Crystal & Space group & System & Method & Remark & Result \\
\hline
amorphous SiOCN with 11 at.% H (Si$_{40}$O$_{40}$N$_{18}$C$_{10}$H$_{14}$ model) & - & one CO molecule, most stable site in a single supercell, center 3.03 Å from the nearest unperturbed host atom, shortest guest–host distance d(O–H) = 2.67 Å, static & r2SCAN+rVV10 & the glass is a bond-switching model; for the intact gas, which may also react with the glass & net charge of the molecule from Bader analysis -0.01 e; bond length r of the molecule 1.136 Å; maximum displacement d$_{max}$ of any glass atom 0.06 Å; glass strain energy 0.00 eV \\
gas-phase abstraction Ir(EtCp)(chd) + CH3 → Ir(cyclo[C(CHCH3)CHCHCHCH])(chd) + CH4 & - & chd: 1,3-cyclohexadiene & r2SCAN-D4//ωB97X-D3(BJ) & the same calculation in ωB97M-V missed its lab check on transition metals' reaction enthalpies & heat of reaction ΔH at 298 K -70.7 kJ/mol \\
a-InGaZnO (In:Ga:Zn = 1:2:1) & - & O atom (neighbours Ga at 1.89 Å (which has 4 O), In at 2.14 Å (6 O), In at 2.18 Å (5 O), In at 2.47 Å (6 O)), defect-free, melt-quenched sample 4 & HSE06 ΔSCF on r2SCAN geometries & not checked against measurements; a learned potential made the glass & core-electron binding energy shift ΔCEBE of O 1s from the O mean in the defect-free film 0.25 eV \\
B2* → 2 B* on Rh(211) & - & - & harmonic transition-state theory on rev-vdW-DF2 & this method missed its lab check on barriers & lg(k$_{fwd}$/s⁻¹) at 200 °C 8.4; lg(k$_{fwd}$/s⁻¹) at 300 °C 9.3; lg(k$_{fwd}$/s⁻¹) at 400 °C 9.8; lg(k$_{rev}$/s⁻¹) at 300 °C, site-normalised, unit coverages -0.8 \\
the reaction SiI4* → SiI3* + I* on Si-terminated ZrSi2(021) (axes c < a < b) & - & - & harmonic transition-state theory on r2SCAN+rVV10//rev-vdW-DF2 & the same calculation in rev-vdW-DF2 missed its lab check on barriers; the barrier may be far too high, as the path may not begin at the reactant's lowest pose; it probably has a faster way to split; no saddle, as the path falls straight to the products & lg(k$_{fwd}$/s⁻¹) at 200 °C 6.1; lg(k$_{fwd}$/s⁻¹) at 300 °C 7.3; lg(k$_{fwd}$/s⁻¹) at 400 °C 8.1; lg(k$_{rev}$/s⁻¹) at 300 °C, site-normalised, unit coverages -5.1; log10 of the reactive sticking coefficient at 300 °C 0.0 \\
H_i in a-Ga-Zn-O (Ga:Zn = 1:5) & - & charge +1, hydroxyl O bonded to Zn at 1.97, 2.04 and 2.12 Å, next O at 1.84 Å from H & r2SCAN & a learned potential made the glass; this method's wavenumbers just missed their lab check & calculated harmonic O-H stretch frequency 3289 cm^-1; R_O-H 0.987 Å; q$_{Bader}$(H) 0.60 e \\
non-crystalline MgSiO$_3$ & - & reaction Si-O + HF → Si-F + H-O of one molecule with one Si-O bond, at one 1.64 Å bond picked for a low transition state, with the attacked Si bonded to 4 O, and the leaving O to 1 Si and 2 Mg at angles of 125° and 141° to the bond, before the molecule comes & r2SCAN+rVV10 & a learned potential made the glass & Bader charge on the attacked Si atom 3.22 e; AIM charge on the departing oxygen atom -1.64 e \\
amorphous In-Ga-O with In:Ga = 3:1 & - & Ga atom (neighbours O at 1.87, 1.89 and 1.89 Å; H at 1.53 Å; nearest metal In at 3.00 Å; 1.53 Å from the defect) at interstitial H (charge -1; as H on metal; nearest metals Ga at 1.5 Å, In at 2.3 Å, In at 2.5 Å, In at 3.3 Å and Ga at 3.4 Å) & HSE06 on r2SCAN geometries & such values missed their lab check; a learned potential made the glass; usually not the lowest form at this charge; includes a lasting rearrangement of the glass & NQCC C_Q for Ga-71 -19.6 MHz; EFG asymmetry parameter η 0.75 \\
gas-phase ion-pair formation e⁻ + Te2 → Te⁺ + Te⁻ + e⁻ & - & parent molecule: ditellurium & CCSD(T)//ωB97X-D3(BJ) & not checked against measurements & thermodynamic threshold (T = 0 K) 9.23 eV \\
initially bare amorphous InGaZnO4, after replacing 1.7 O per nm² by 2 Cl each & - & 1.16 nm² cell & HSE06//r2SCAN+rVV10 & one patch of a glass that a learned potential made & highest occupied state of the slab's upper half relative to the vacuum level -8.26 eV; local LUMO energy in the slab's upper half (vacuum level as zero) -5.42 eV \\
a Si dangling bond (backed by three C) near the interface of SiO2 on 4H-SiC(1-100) & - & 0.4 Å into the 4H-SiC from interface 2, Fermi level at the VBM of 4H-SiC, against H2 molecules & HSE06 & one site in one model; a nearby site is lower; a lower state of another sort isn't counted; not checked against measurements & E^f (q = 0), H-passivated site as reference 1.51 eV \\
Cu & Fm$\bar{3}$m & He trapped at a vacancy, He atmosphere, P = 1 bar, vacancy fraction at its equilibrium value, no compounds assumed to form & r2SCAN & not checked against measurements & log₁₀ c$_{eq}$ (dissolved He atoms per host atom, T = 100 °C) -43.2; log₁₀ c$_{eq}$ (dissolved He atoms per host atom, T = 400 °C) -26.6; log₁₀ c$_{eq}$ (dissolved He atoms per host atom, T = 800 °C) -18.8 \\
beta-Si$_3$N$_4$ & - & rhenium substituting for silicon (Re$_\text{Si}$), N↑ − N↓ equivalent to 1 μB at q = +2 and 2 μB at q = +1 & DD-r2SCAN & such values missed their lab check & vertical PL energy, conduction band electron captured by the defect at q = +2 5.00 eV; vertical photoionisation energy for electron release from charge state +1 6.61 eV; photon energy of vertical emission on hole capture at charge +1, if radiative 0.34 eV; vertical absorption energy for exciting a valence band electron to the defect at charge +2 1.96 eV \\
half-Heusler MgPtSb & - & - & RPBE & not checked against measurements & square of the Drude plasma energy, (ħω_p)² 33.6 eV² \\
reaction [Au(H$_2$O)$_4$]³⁺ + NH$_3$ ⇌ [Au(NH$_3$)(H$_2$O)$_3$]³⁺ + H$_2$O in aqueous solution & - & - & LC-ωPBE-D3(BJ)/SMD//B3LYP-D4 with no outer waters & the same calculation in ωB97M-V/SMD missed its lab check; the method's mean absolute error on like measurements is 8.8 log units & log10 of the association constant at 25 °C 23.5 \\
gas-phase reaction Cu(nacnac)(PEt3) → Cu(nacnac) + PEt3 & - & nacnac: N,N'-dimethyl-2,4-pentanediiminato & a collision-limit estimate on ωB97M-V//PBE0-D3(BJ) & not checked against measurements & log₁₀ of the upper-bound high-pressure-limit rate coefficient in s⁻¹ at 200 °C 3.1; log₁₀ of the upper-bound high-pressure-limit rate coefficient in s⁻¹ at 300 °C 5.9; log₁₀ of the upper-bound high-pressure-limit rate coefficient in s⁻¹ at 400 °C 7.9 \\
H scission step AlH$_2$(N(CH$_3$)$_2$)* → AlH(N(CH$_3$)$_2$)* + H* on the Al/Rh termination of RhAl(110) & - & - & harmonic transition-state theory on r2SCAN+rVV10//rev-vdW-DF2 & the same calculation in rev-vdW-DF2 missed its lab check on barriers & lg(k$_{fwd}$/s⁻¹) at 200 °C 12.9; lg(k$_{fwd}$/s⁻¹) at 300 °C 12.9; lg(k$_{fwd}$/s⁻¹) at 400 °C 13.0; lg(k$_{rev}$/s⁻¹) at 300 °C, site-normalised, unit coverages 12.0; log10 of the reactive sticking coefficient at 300 °C 0.0 \\
cyclo[CH(SiCl$_2$)CHCHCHCH]* → cyclo[CH(SiCl)CHCHCHCH]* + Cl* on Si-terminated PtSi(011) (b < a < c) & - & - & r2SCAN+rVV10//rev-vdW-DF2 & not checked against measurements & reaction energy relative to isolated adsorbed species, without coadsorbate interactions -0.30 eV \\
OH-terminated α-cristobalite SiO$_2$(101) (4.9 single silanols/nm²) & - & etch step (*O)2(*S)SiF + HF(g) + HF(g) → (*O)(*S)SiF2 + *OH + HF(g) (HF breaking the Si-O back bond, with a second HF as the proton's relay; S in place of one of the site's O neighbours), A = 1.63 nm² per surface cell & HSE06-D3(BJ)//r2SCAN+rVV10 & r2SCAN+rVV10 missed its lab check on barriers; a higher saddle may lie on the way & activation energy from the adsorbed state 1.82 eV; ΔE$_{TS}$ (relative to the separated reactants) 0.58 eV; barrier for the reverse step, starting from the adsorbed products 0.93 eV \\
W & Im-3m & solute Cu on the (110) surface, unreconstructed, with the step along [1-11], on the vicinal (5 4 -1) surface with terraces 11.6 Å wide, one Cu per 8.2 Å of step, relative to Cu in place of a top-layer W atom in the terrace's middle & PBEsol & not checked against measurements & site energy for substitution of a step-edge W atom -0.47 eV; site energy E$_{site}$ of an impurity substituting for an outermost-layer W atom at the bottom of the step 0.69 eV; site energy E$_{site}$ as an adatom attached to the step edge (bulk reference for the extra host W atom) -0.66 eV; relative energy of the adatom-on-terrace configuration (additional W atom taken at the bulk energy per atom) -0.12 eV \\
Ruddlesden-Popper phase Sr$_3$Hf$_2$O$_7$ & - & (001) film, -2% epitaxial strain, C2/c phase, ideal RP cell axes, a ≤ b & PBEsol & the same calculation in PBEsol on the r2SCAN+rVV10 structure missed its lab check & ε$_∞$ along a 4.22; b-axis optical permittivity 4.22; high-frequency dielectric constant along c 4.26 \\
GaSe-type AlS monolayer on a polar α-In$_2$Se$_3$ monolayer & - & 2×2 on √3×√3 cells, rotated by 30°, the polar layer strained to fit, the polar layer's dipole towards GaSe-type AlS, which lies on its fourfold side & HSE06 on r2SCAN+rVV10 geometries & not checked against measurements & theoretical band-gap energy 1.52 eV \\
monoclinic ZrO$_2$ & - & defect pair of the hydrogen interstitial and the hydrogen interstitial (H$_\text{i}$–H$_\text{i}$), charge -1, spin 1/2, about C1 symmetry, nucleus: Zr with 7 O at 2.05 to 2.28 Å, 5.72 Å from the atom with the most spin & DD-PBE0 on HSE06 geometries & hardly checked against measurements for such a metal; this charge is never the stable one; much of the isotropic part may be the PAW potential's error; the isotropic part is numerically unsure by about 3 MHz; the orbital term is left out, and may be large; the isotropic part lacks core polarization & isotropic component of the ⁹¹Zr hyperfine tensor -6.50 MHz \\
hexagonal 2H-MoSe$_2$ (P63/mmc) with Se sites 1% occupied by As (3.2×10²⁰ dopants/cm³) & - & bulk layered crystal, periodic array of neutral dopants, at the undoped r2SCAN+rVV10 lattice, site symmetry 3m & r2SCAN+rVV10 & not checked against measurements & average As nearest-neighbor distance 2.542 Å; As off-center displacement 0.03 Å; mean undoped-host bond length at the substitution site 2.530 Å \\